Calculated properties

According to r²SCAN + SOC, Li₃(TeO₃)(OH) (P2₁/m) has a valence spin splitting of 0.00 meV, a valence spin splitting coefficient α of 0.00 eV Å, a conduction spin splitting of 0.00 meV and a conduction spin splitting coefficient α of 0.00 eV Å.

At the r²SCAN + SOC level, aluminium cyclohexaphosphate (AlP₃O₉) shows a valence spin splitting of 0.00 meV, a valence spin splitting coefficient α of 0.00 eV Å, a conduction spin splitting of 0.00 meV and a conduction spin splitting coefficient α of 0.00 eV Å.

According to r²SCAN + SOC, K3La3ZrS8 (R-3m) has a valence spin splitting of 0.00 meV, a valence spin splitting coefficient α of 0.00 eV Å, a conduction spin splitting of 0.00 meV and a conduction spin splitting coefficient α of 0.00 eV Å.

According to r²SCAN + SOC, LiY₂AgTe₄ (P2/m) has a valence spin splitting of 0.00 meV, a valence spin splitting coefficient α of 0.00 eV Å, a conduction spin splitting of 0.00 meV and a conduction spin splitting coefficient α of 0.00 eV Å.

According to r²SCAN + SOC, RbAgBeBr₄ (P2₁/m) has a valence spin splitting of 0.00 meV, a valence spin splitting coefficient α of 0.00 eV Å, a conduction spin splitting of 0.00 meV and a conduction spin splitting coefficient α of 0.00 eV Å.

According to r²SCAN + SOC, tungsten bronze Ba₃ZrNb₄O₁₅ (P4bm) has a valence spin splitting of 2 meV and a conduction spin splitting of 7 meV.

At the r²SCAN + SOC level, C₄H₁₄N₁₂O₂ (P2₁/c) shows a valence spin splitting of 0.00 meV, a valence spin splitting coefficient α of 0.00 eV Å, a conduction spin splitting of 0.00 meV and a conduction spin splitting coefficient α of 0.00 eV Å.

At the r²SCAN + SOC level, CsNbF6 (R-3) shows a valence spin splitting of 0.00 meV, a valence spin splitting coefficient α of 0.00 eV Å, a conduction split off energy of 0.13 eV, a conduction spin splitting of 0.00 meV and a conduction spin splitting coefficient α of 0.00 eV Å.

At the r²SCAN + SOC level, ScNbCo₂Sb₂ (Pmn2₁) shows a valence spin splitting of 0.00 meV, a valence spin splitting coefficient α of 0.11 eV Å, a conduction spin splitting of 0.00 meV and a conduction spin splitting coefficient α of 0.09 eV Å.

According to r²SCAN + SOC, C₃₂H₂₈N₂S₄ (P1̄) has a valence spin splitting of 0.00 meV, a valence spin splitting coefficient α of 0.00 eV Å, a conduction spin splitting of 0.00 meV and a conduction spin splitting coefficient α of 0.00 eV Å.

At the r²SCAN + SOC level, La₃In₅O₁₂ (Ia3̄d) shows a valence spin splitting of 0.00 meV, a valence spin splitting coefficient α of 0.00 eV Å, a conduction spin splitting of 0.00 meV and a conduction spin splitting coefficient α of 0.00 eV Å.

According to r²SCAN + SOC, Ag2MgSiSe3S (Cm) has a valence spin splitting of 8 meV, a valence spin splitting coefficient α of 0.14 eV Å, a conduction spin splitting of 0.00 meV and a conduction spin splitting coefficient α of 0.07 eV Å.